Computed values

formula & case & theory & aluminum-27 nuclear quadrupole coupling eQV_zz/h [MHz] & N↑ − N↓ in the atom's Voronoi cell [electrons] \\
\hline
wurtzite aluminium nitride & hafnium-hafnium pair ($\mathrm{Hf_{Al}}$–$\mathrm{Hf_{Al}}$), charge +1, spin 1/2, about Cs symmetry, nucleus: Al with 4 N at 1.88 to 1.89 Å, 3.19 Å from the atom with the most spin, mean of 2 alike & r²SCAN on HSE06 geometries & 2.47 & 0.004 \\
α-aluminium oxide & hafnium-nitrogen pair ($\mathrm{Hf_{Al}}$–$\mathrm{N_{O}}$), charge -1, spin 1/2, about C1 symmetry, nucleus: Al with 6 O at 1.85 to 2.00 Å, 3.46 Å from the atom with the most spin & DD-PBE0 on HSE06 geometries & -6.19 & 0.005 \\